Calculated properties

| Compound | Space group | System | Method | Remark | Vacuum work function [eV] |
|---|---|---|---|---|---|
| Ti2TaRu6Al3 (10-10) | No. 164 | 3.7 Å thin film | vdW-DF2 | - | 4.60 |
| Ti2Rh | I4/mmm | (001) surface, 9.7 Å film | vdW-DF-C09 | - | 3.37 |
| Nb2PtAl3 (10-10) | No. 194 | 9.0 Å thin film | BEEF-vdW | - | 4.18 |
| Ga2BAs3 | I-4m2 | (100) surface, 9.4 Å film | LDA | doubtful | 4.84 |
| TbRu2P2 (100) | No. 139 | 4.0 Å thin film | PBEsol | - | 4.32 |
| NbS2 | No. 187 | nanosheet, 3 layers thick | HSEsol | - | 6.41 |
| Ca2PtAs2 (001) | No. 12 | 9.6 Å thin film | PBEsol | - | 4.25 |
| CaLaSi2 | Cmcm | (001) surface, 9.8 Å film | r2SCAN+D3(BJ) | - | 3.76 |
| CuInSn | P4/nmm | (100) surface, 9.0 Å film | N12 | - | 3.91 |
| ζ-Ti4N3 (11-20) | - | 4.5 Å thin film | optPBE-vdW | - | 3.44 |
| CoNi2 | Immm | (001) surface, 3.7 Å film | HSE06 | doubtful: the cells may be in different spin or electronic states, so their differences needn't come from the stated change | 3.94 |
| Sr2PdAg (010) | No. 11 | 6.9 Å thin film | HISS | - | 2.86 |
| Hf6Zn7 (10-11) | No. 166 | 4.4 Å thin film | vdW-DF3-opt2 | - | 3.85 |
| Pd3AuBi6Sb2 (0001) | No. 148 | 7.9 Å thin film | HSE06 | doubtful: the cells may differ in a second way, such as a distortion that only some of them made, so their differences needn't come from the stated change | 4.06 |
| IrAu2Zn5 (100) | No. 139 | 8.0 Å thin film | HSE06 | doubtful: the cells may differ in a second way, such as a distortion that only some of them made, so their differences needn't come from the stated change | 4.08 |
| ErMn2Si2 (100) | No. 139 | 3.8 Å thin film | PBEsol | - | 4.18 |